First-principles data

crystal  symmetry  functional  formation energy [eV/atom]
orthorhombic BiSbSe3  Pnma, #62  PET-OMat-S (machine-learned potential)  -0.31
triclinic Mg4SiGe3N8  P1, #1  PET-MAD-S 1.6 (machine-learned potential)  -0.92